Calculated properties

* amorphous In-Ga-Zn oxide (In:Ga:Zn = 1:4:1), O atom (bonded to 3 Ga; to 1 In and 3 Ga without the defect; 2.95 Å from the defect) at an O vacancy (charge +2; the missing O was bonded to 2 Ga and 1 Zn; nearest metals Ga at 2.3 Å, Zn at 2.4 Å, Ga at 2.6 Å, Ga at 3.5 Å and Ga at 3.6 Å): HSE06 on r2SCAN geometries (remark: such values missed their lab check; a learned potential made the glass) ¹⁷O quadrupolar coupling constant C_Q 4.83 MHz
* InP (space group F-43m), Be on In's site at the P core of the perfect 60° dislocation, Burgers vector 1/2⟨110⟩, line along ⟨110⟩, glide plane (111), core structure: glide set, with a 5/7 ring and a single period, one defect per 16.7 Å of line: dielectric-dependent r2SCAN hybrid on r2SCAN geometries (remark: the same calculation in r2SCAN missed its lab check in Si; includes the potential of a charged line, which depends on the cell) binding energy to the dislocation, positive if they attract, Fermi level 63% of the way up the gap, charge +1 at the core and -1 in the bulk 0.44 eV
* interstitial Fe near the interface of SiO2 on Si(001) (model 2), 1.5 Å into the Si from interface 1, bonded to 4 O at charge +2, bonded to 6 Si at charge -2, Fermi level at the VBM of Si, against bcc Fe: hybrid DFT (HSE06) (remark: one site in one model; includes a wider rearrangement of the stack; the defect moves or rebonds away from this site; a charge may be bound only by the small cell; a hybrid's energy for a metal is a doubtful reference; not checked against measurements) formation energy of the +1 charge state 1.04 eV
* t-Hf0.5Zr0.5O2 (space group P42/nmc) co-doped with 3.12% Al and 3.12% Sc on cation sites plus 1.56% compensating V_O per O site, cell and ions relaxed to zero stress, single Hf15Zr15AlScO63 SQS cell: HSE06 on r2SCAN+rVV10 geometries (remark: not checked against measurements) calculated E_gap (counting any defect levels) 5.7 eV
* F-covered Ge(111), reaction H(g) + F* → HF(g) (abstraction by a radical) at a surface Ge atom, 1.25 nm² cell: transition-state theory on RPBE//r2SCAN+rVV10 (remark: r2SCAN+rVV10 missed its lab check on barriers) log10 of the reaction rate per free site in s⁻¹ from the gas at 1 Torr and 300 °C 3.6, log10 of the reaction rate per free site in s⁻¹ from the gas at 1 Torr and 400 °C 4.0, log10 of the reaction rate per free site in s⁻¹ from the gas at 1 Torr and 500 °C 4.3
* surface-hydroxylated m-ZrO2(-111) (4.5 OH_br/nm²), surface O atom (bonded to Zr, and to Ti of the adsorbate; accepting an H bond from O; 0.4 Å above the adsorbate-free surface's top heavy atom) beside the adsorbed product of the step O-H* + Ti(NMe2)4 → O-Ti(NMe2)3* + HNMe2, adsorption density 0.75 nm⁻²: HSE06 ΔSCF on r2SCAN+rVV10 geometries (remark: its lab check passed, but had no case like this; the product may have lower forms) binding energy Eb of the oxygen 1s level with respect to the vacuum level of the surface without adsorbates (calibrated to one measured line) 534.52 eV, EB(O 1s) − EB(substrate O 1s) -0.12 eV
* wurtzite AlN (space group P63mc), S on N's site next to Ti on Al's site, charge +1, spin 1/2, about Cs symmetry, nucleus: Al with 4 N at 1.86 to 1.94 Å, 2.76 Å from the atom with the most spin, mean of 2 alike: r2SCAN on HSE06 geometries atomic spin population (Voronoi partitioning) 0.010 electrons
* hydrogen-terminated silicon (100)-(2×1) with singly capped dimer atoms and 5.1 × 10¹⁴ cm⁻² of bromine in place of hydrogen, recoil ejection of SiBr from the surface, SiBr group with 3 Si–Si bonds to the solid and its Si at 2.08 Å below the outermost atom, launched as a whole with 17.54 eV along the outward normal, 1.18 nm² surface cell, T = 0 K, single trajectory: r2SCAN molecular dynamics net restoring force F acting on the recoiling SiBr at 76.58 fs 1.00 eV/Å, net restoring force F acting on the recoiling SiBr at 89.65 fs 0.50 eV/Å, net restoring force F acting on the recoiling SiBr at 102.85 fs 0.18 eV/Å
* transition state 2 of the aqueous-phase Si(OH)2F-OSiH3 + HF reaction (Si–O scission, cluster model of SiO2), 4 further explicit waters, etchant at 1 mol/L, associative path; at this point: H transfer: ωB97M-V/SMD//B3LYP-D4 Si(central)–O(leaving) Wiberg index 0.44, q_IAO(central Si) 1.96 e, partial charge on the leaving oxygen from intrinsic atomic orbital analysis -0.92 e
* aqueous-phase H2O2 oxidation of the Si(SiH3)(OH)2-SiH3 cluster model of Si at its Si-Si bond, 6 additional explicit waters, etchant concentration 1 mol L⁻¹, via a stepwise oxidation mechanism, not the lowest route located: ωB97M-V/SMD//B3LYP-D4 (remark: this method missed its lab check) maximum Gibbs energy rise from the reactants or any minimum to a later transition state at 25 °C 94.2 kJ/mol
* divanadium nitride (space group #162), manganese diffusing by the vacancy mechanism, occupying the V lattice site, associated with a missing V atom: optB86b-vdW on r2SCAN geometries local magnetic moment on Mn in the transition state 0 Bohr magnetons
* cubic Y2O3 (space group Ia-3), Al on Y's site next to Al on Y's site, charge -1, spin 1/2, on the Y site with 6 O at a mean 2.28 Å and the Y site with 6 O at a mean 2.28 Å, about C1 symmetry, nucleus: Y with 6 O at 2.21 to 2.41 Å, with the most spin: hybrid DFT (HSE06) (remark: hardly checked against measurements for such a metal; the orbital term is left out, and may be large; the isotropic part lacks core polarization) smallest-magnitude principal component of A(⁸⁹Y) -43.2 MHz, ⁸⁹Y hyperfine A-tensor eigenvalue of second-largest magnitude -44.7 MHz, ⁸⁹Y hyperfine A-tensor eigenvalue of largest magnitude -56.3 MHz
* Si–O bond cleavage in the borosilicate glass cluster model Si(OH)3–OB(OH)3⁻ by aqueous H2F3⁻, with 3 extra explicit water molecules and 1 M etchant, via an associative route: PBE0-D3(BJ)/SMD//B3LYP-D4 (remark: this method missed its lab check; the change with temperature is unreliable; continuum solvation is poor at so high a charge) log10 k (Eyring, per bond, k in s⁻¹, 80 °C, 1 M etchant) 4.2
* clean (0001) surface of ruthenium, band of the bend of CH bonded to two C, Pt and Ru (mixed with the twist of CH2 bonded to C and Ru; the 3rd highest in wavenumber of 8 such; one mode per cell) at the reacting site after the step Pt(MeCp)Me3 → C9H15Pt* + H* (Pt(MeCp)Me3 dissociates at a C-H bond of the ring's methyl), cell area 1.0 nm²: rev-vdW-DF2 (remark: such values missed their lab check in r2SCAN+rVV10; the product may have lower forms) ω_harm 1181 1/cm
* the gas-phase ion-pair formation e⁻ + Te(NHMe)(NEtMe) → Te(NHMe)⁻ + NEtMe⁺ (rearranged) + e⁻: PBE0-D3(BJ)//ωB97X-D3(BJ) (remark: not checked against measurements) thermodynamic threshold energy at 0 K 5.46 eV
* (101) surface of α-cristobalite SiO2 with a single-silanol density of 4.9 nm⁻², O atom (in C5H15N2O3Sn; bonded to C and O) of the adsorbed product of the step O-SnMe(NMe2)2* + O3 → O-Sn(NMe2)2(OOOMe)* (earlier: SnMe(NMe2)3 binds at O-H and loses NMe2 as HNMe2), adsorption density 0.61 nm⁻²: PBEsol ΔSCF on r2SCAN+rVV10 geometries (remark: not checked against measurements; the product may have lower forms) chemical shift ΔEb of the oxygen 1s binding energy relative to oxygen bonded to oxygen in O3 vapour -2.06 eV
* NbN (space group Fm-3m), in biaxial tension in (111), equal strains in the plane, free along its normal: RPBE (remark: in r2SCAN the structure is unstable, or nearly so, even before it's strained) average biaxial true stress at 0.8% equibiaxial strain 2.38 GPa, average biaxial true stress at 2% equibiaxial strain 6.53 GPa, average biaxial true stress at 4% equibiaxial strain 13.9 GPa, average biaxial true stress at 6% equibiaxial strain 20.2 GPa, average biaxial true stress at 8% equibiaxial strain 25.8 GPa, average biaxial true stress at 10% equibiaxial strain 30.0 GPa
* gaseous SiF3Br, name: bromotrifluorosilane: G0W0@ωB97X-D3(BJ)//ωB97X-D3(BJ) EB of occupied level 1 (numbered from the HOMO, degenerate levels grouped) 12.2 eV, EB of occupied level 2 (numbered from the HOMO, degenerate levels grouped) 14.4 eV, EB of occupied level 3 (numbered from the HOMO, degenerate levels grouped) 16.1 eV, EB of occupied level 4 (numbered from the HOMO, degenerate levels grouped) 16.7 eV, EB of occupied level 5 (numbered from the HOMO, degenerate levels grouped) 17.3 eV, EB of occupied level 6 (numbered from the HOMO, degenerate levels grouped) 18.1 eV
* cubic diamond (carbon), H_i-S_C pair, charge 0, Cs symmetry, local vibrational mode: the 2nd highest of 3, a bend or wag of H across its bond to S: DFT (r2SCAN) H→D isotope shift of the defect's harmonic vibrational frequency -543.5 1/cm, ν(H)/ν(D) (harmonic, H → D at the defect) 1.368
* SiH2Cl adsorbed on Si-terminated MnP-structured RhSi(011) (b < a < c) precovered with 12.6 Si nm⁻², surface cell area 1.58 nm²: optB88-vdW//rev-vdW-DF2 (remark: the same calculation in rev-vdW-DF2 missed its lab check on clean surfaces; an adsorbed state may be short-lived; the search may have missed a lower arrangement of the layer) adsorption energy penalty vs. the clean surface (positive = weaker binding) 0.50 eV
* Ga-Zn-O in the amorphous phase (Ga:Zn at. ratio 1:5), O atom (neighbours Zn at 2.00 Å (which has 4 O), Zn at 2.01 Å (4 O), Zn at 2.05 Å (4 O), Zn at 2.06 Å (4 O); 2.86 Å from the defect) at an O vacancy (charge +2; the missing O was bonded to 1 Ga and 3 Zn; nearest metals Zn at 2.2 Å, Zn at 2.4 Å, Zn at 2.8 Å, Ga at 2.9 Å and Ga at 3.1 Å): DFT (r2SCAN) (remark: not checked against measurements; a learned potential made the glass; includes a lasting rearrangement of the glass; without the cell's charged background, about 0.2 eV higher per unit of positive charge; with the core hole its sign may differ) ΔEB(O 1s, initial state) with respect to the pristine-film O average 0.30 eV, initial-state chemical shift of the O 1s XPS binding energy from the same atom's defect-free value 0.67 eV
* ZrO2:Gd (Pca2₁, 12.5% cation-site substitution, 3.12% of O sites vacant for charge balance), (001)-oriented film at +2% epitaxial strain, biaxial, one Zr28Gd4O62 special quasirandom structure, uniform switching in which polar layers become spacers and vice versa: DFT (LDA) (remark: the same calculation in r2SCAN+rVV10 missed its lab check; a more distorted form of the stress-free polar phase is lower; real films switch at far lower fields) intrinsic coercive field from max. dE/dP along the path, forward switching 5.9 MV/cm, intrinsic coercive field for backward switching, from the steepest slope of the energy path 4.9 MV/cm
* clean (010) face of orthorhombic NiSi (Pnma, shortest axis b), Si atom (bonded to 3 C and N; one of 2 alike) of intact adsorbed SiMe3(NHSiMe3), adsorption density 0.44 nm⁻²: r2SCAN on r2SCAN+rVV10 geometries (remark: the thin slab distorts; the surface is metastable, as it has a lower form; at best metastable, as a reacted form is lower) ground-state QTAIM charge of Si 2.81 e, final-state partial charge on Si from Bader analysis, including the charge of the core hole 2.00 e, Bader electron gain ΔN of the adsorbate in response to core ionization (overestimates the transferred charge) 0.32, range of initial-state Si 2p3/2 core-level shifts among like atoms (max − min) 0.07 eV
* monoclinic HfO2 (space group P21/c), Au on Hf's site, charge -3, Au relaxed off the site, like an interstitial beside a vacancy, no free-carrier scattering, 1e20 defects/cm³, averaged over directions: r2SCAN + T-matrix and Boltzmann transport (remark: this method missed its lab check on dopants that give free carriers; the defect's scattering is probably a little low; the host's anharmonic force constants fit less well than usual) relative reduction in κph (300 K) 38 %, additional thermal resistivity at 300 K 47 m K/kW